Calculated properties

orthorhombic Mn-Fe-Co-Cu compound MnFeCo$_{20}$Cu$_{2}$ [Amm2]; PBEsol (remark: doubtful); magnetic moment 1.2 μ_B/atom
cubic barium vanadium sulfide [Pm$\bar{3}$m]; r2SCAN; magnetic moment 0.2 μ_B/atom
monoclinic indium iron gallium fluoride InFeGaF$_{6}$ [C2], AFM ↑↑↓↓; r2SCAN; magnetic moment 0.0 μ_B/atom
cubic Co$_{8}$Fe$_{4}$SiGe$_{3}$ [Pm$\bar{3}$m]; MS1; magnetic moment 1.5 μ_B/atom
WNi7 [Fm-3m]; r2SCAN; magnetic moment 0.2 μ_B/atom
tetragonal Fe-Sn compound Fe$_{7}$Sn [I4/mmm]; PBEsol+SOC; magnetic moment 2.1 μ_B/atom
tetragonal NiBa$_{2}$O$_{2}$F$_{2}$ [I4/mmm]; AM05+U (remark: doubtful: the run may have ended in a false, metastable or unconverged electronic or spin state); magnetic moment 0.1 μ_B/atom
MnO [Cm]; B1WC; magnetic moment 0.0 μ_B/atom
tetragonal magnesium ruthenium cobalt carbide MgRuCo$_{2}$C [P4/mmm], biaxially strained by -1.5% in the (001) plane; LDA; magnetic moment 0.0 μ_B/atom
cubic nickel nitride Ni$_{8}$N [Fm$\bar{3}$m]; HSE06; magnetic moment 0.6 μ_B/atom
cubic cobalt arsenide Co$_{3}$As [Pm$\bar{3}$n]; r2SCAN; magnetic moment 1.2 μ_B/atom
FeAu [R-3m], spins ferromagnetic; LDA; magnetic moment 1.4 μ_B/atom
tetragonal Fe-Pt-Pd compound Fe$_{3}$Pt$_{2}$Pd$_{3}$ [P$\bar{4}$m2], lattice parameters set to Fe$_{3}$Pt$_{2}$Ni$_{3}$ values; PBEsol; magnetic moment 1.2 μ_B/atom
tetragonal cesium tetrabromomanganate(II) [I4/mmm], lattice parameters set to Cs$_{2}$MnCl$_{4}$ values; r2SCAN; magnetic moment 0.7 μ_B/atom
monoclinic tungsten vanadium selenide W$_{2}$VSe$_{6}$ [C2/m]; r2SCAN+rVV10; magnetic moment 0.1 μ_B/atom
orthorhombic barium nickel silver oxide Ba$_{4}$NiAgO$_{8}$ [Cmmm], uniaxial strain ∥ [100]: +2%, transverse dimensions constant; PBEsol; magnetic moment 0.1 μ_B/atom
tetragonal Ru-Co-Ni compound Ru$_{6}$CoNi$_{3}$ [P4mm], biaxially strained by -2.4% in the (001) plane; SOGGA (remark: doubtful); magnetic moment 0.1 μ_B/atom
RuCo2Pt5Ni2 [P2/m]; HSE06; magnetic moment 1.0 μ_B/atom
CoRh6Pt [P4/mmm]; r2SCAN; magnetic moment 0.0 μ_B/atom
Co3Pt2Cu [C2/m]; SCAN+rVV10; magnetic moment 1.1 μ_B/atom
rhombohedral lead osmium fluoride PbOsF$_{6}$ [R$\bar{3}$m]; PBEsol; magnetic moment 0.2 μ_B/atom
cubic vanadium(III) fluoride [Pm$\bar{3}$m]; r2SCAN; magnetic moment 0.5 μ_B/atom
tetragonal Ni$_{2}$SSe [P$\bar{4}$m2], lattice parameters set to Pt$_{2}$SSe values; GAM (remark: doubtful); magnetic moment 0.1 μ_B/atom
orthorhombic USSe [Pnma], uniaxial [100] strain of +0.5%; PBEsol; magnetic moment 0.7 μ_B/atom [experimental value: unstrained USSe (PbCl2 type, Pnma): saturation moment per atom 0.333 μB]